Calculated properties

a Si dangling bond (backed by two Si and one O) near the interface of HfO2/SiO2 on Si(001) (0.5 Å into the Si from interface 4, the lower (001) face of Si against SiO2, total charge 0, reaction: Si-H + H2S → Si-SH + H2) was studied in DFT (r2SCAN) (remark: one path at one site in one model; the products have a lower arrangement; not checked against measurements), where its final-state energy E$_{FS}$ measured from the neutral passivated site and gas-phase H$_2$S at infinite separation equals 0.02 eV.